Ti₆PtIn(221) surface (space group Pm-3) by r2SCAN -> electron work function 3.60 eV
Fe₂Co₅(401) surface (space group C2/m) by r2SCAN -> electron work function 4.84 eV